DFT results

We ran r²SCAN+D3(BJ) on the (10-11) α-alumina surface (4.0 Å film) and found that its electron affinity is 3.1 eV. Experiment gives Al2O3 (amorphous) an electron affinity of 3 eV.
We ran r2SCAN on a (11-20)-oriented surface of potassium mercury phosphide (K4HgP2) (R-3m, #166) (5.6 Å film) and found that its electron affinity is 1.3 eV.